| Crystal | Space group | System | Functional | Result |
|---|---|---|---|---|
| CuAgAl | Pmmm | - | PBEsol | mean density of states in a window of roughly ±0.2 eV centred on E_F 0.349 states/eV per atom; Fermi velocity averaged over the Fermi surface 9.178 10⁵ m/s |
| Al3Cu2Ir | No. 123 | - | SCAN | mean density of states in a window of roughly ±0.2 eV centred on E_F 0.309 states/eV per atom |
| SnCdSSe | No. 123 | - | LDA | mean density of states in a window of roughly ±0.2 eV centred on E_F 0.180 states/eV per atom; Fermi velocity averaged over the Fermi surface 7.721 10⁵ m/s |
| SnSi3C2Ge2 | Pmm2 | +2.4% biaxial strain in the (100) plane | PBE | mean density of states in a window of roughly ±0.2 eV centred on E_F 0.222 states/eV per atom |
| HfTiN2 | P4/mmm | - | r²SCAN+rVV10 | mean density of states in a window of roughly ±0.2 eV centred on E_F 0.387 states/eV per atom; Fermi velocity averaged over the Fermi surface 7.786 10⁵ m/s |
| Al4NiCoRu2 | No. 65 | -3% biaxial strain in the (001) plane, other dimensions held | LDA | mean density of states in a window of roughly ±0.2 eV centred on E_F 0.465 states/eV per atom |
| palladium dioxide (PdO2) | No. 225 | - | r2SCAN | mean density of states in a window of roughly ±0.2 eV centred on E_F 0.603 states/eV per atom; Fermi velocity averaged over the Fermi surface 4.033 10⁵ m/s |
| Cu2Mg | No. 139 | - | PBE+D3 | mean density of states in a window of roughly ±0.2 eV centred on E_F 0.332 states/eV per atom; Fermi velocity averaged over the Fermi surface 9.991 10⁵ m/s |